DFT results

Formula	Symmetry	Case	Functional	Density of states within about 0.4 eV of the Fermi energy [states/eV per atom]	E(ε) − E(0) [meV per atom]	Average in-plane stress (tensile positive) [GPa]
Ti$_{4}$MgO$_{8}$	R$\bar{3}$m	+0.8% (0001) biaxial strain	r2SCAN	0.327	1.323	2.687